Calculated properties

1. the gas-phase reaction GeMe3(OiPr) → GeMe3 + OiPr: a collision-limit estimate on ωB97M-V//PBE0-D3(BJ) (remark: not checked against measurements) upper limit of log10 k∞ (k∞ in s⁻¹) at 200 °C -24.1, upper limit of log10 k∞ (k∞ in s⁻¹) at 300 °C -16.5, upper limit of log10 k∞ (k∞ in s⁻¹) at 400 °C -11.1
2. hydrogen interstitial defect in a-In-Ga-O, In/Ga = 2/1, q = +1, H attached to an O that binds Ga at 1.91 Å, Ga at 2.08 Å and In at 2.52 Å, with the second-nearest O 1.81 Å from H: DFT (r2SCAN) (remark: a learned potential made the glass; this method's wavenumbers just missed their lab check) ω(O-H), harmonic stretch 3450 cm⁻¹, length of the O–H bond 0.978 angstrom, Q_B(H) 0.59 e
3. ScSi (space group Cmcm), (111) surface, outer planes as cut: Sc/Sc/Si/Si at depths of 0.0/0.6/0.7/2.5 Å, axes: 4.0 × 9.9 × 3.7 Å: rev-vdW-DF2 (remark: not checked against measurements) γ_surf (at mid-range chemical potentials) 2.23 J/m², γ_surf (Si-poor limit) 1.91 J/m², γ_surf (Si-rich limit) 2.55 J/m²
4. 4H-SiC(0001), with one H on each top Si atom, after adsorbing 1.0 O per nm², reaction H2O(g) → O(surface) + H2(g), simulation cell with a 0.98 nm² cross-section parallel to the surface: HSE06//r2SCAN+rVV10 (remark: r2SCAN+rVV10 missed its lab check on metals; on the hexagonally stacked one of this polytype's two terraces) cumulative average reaction energy up to this coverage, starting from zero -0.71 eV
5. gaseous Sb(NMe2)2, name: bis(dimethylamido)antimony: binary-encounter-Bethe (BEB) theory on Hartree-Fock orbitals with an ωB97M-V threshold (remark: not checked against measurements) peak electron-impact total ionization cross section (TICS) 20.1 Å², position of the maximum in the electron ionisation cross-section 70 eV
6. pristine Ru(0001), reaction HfCp(OMe)3 → C8H13HfO3* + H* (by C-H scission; HfCp(OMe)3 = (cyclopentadienyl)trimethoxohafnium) at a full inhibitor layer of butanethiol (bound by BuSH → C4H9S* + ½ H2; 5.7 per nm²), less one molecule per cell,, cell footprint 1.57 nm²: r2SCAN+rVV10 (remark: not checked against measurements; an unconfirmed saddle) energy of the transition state with respect to the separated reactants 0.65 eV, E_a from the adsorbed state 1.39 eV, transition-state destabilization by the inhibitor (positive if raised), inhibited minus uninhibited surface at their respective best sites 3.13 eV
7. P42/nmc tetragonal Hf0.5Zr0.5O2, Ga on 6.25% of cation sites, compensating O vacancies on 1.56% of O sites, lattice-matched to the polar phase's (001) plane under -1% biaxial strain, own minimum-energy orientation, cation disorder from a single Hf15Zr15Ga2O63 SQS: DFT (PBEsol) (remark: the same calculation in r2SCAN+rVV10 missed its lab check) total energy relative to the ferroelectric orthorhombic (Pca2_1) film 12.6 meV per formula unit
8. one Cl atom replacing one O atom in amorphous In-Zn oxide (In:Zn atomic ratio 1:1), O site with Zn–O = 1.97 Å and In–O = 2.17, 2.17, 2.22 Å before defect formation, E_F = E_CBM, chemical potentials from ½Cl2 and ½O2: DD-PBE0 (remark: a learned potential made the glass; not checked against measurements; one site in one model) defect formation energy, q = +1 1.59 eV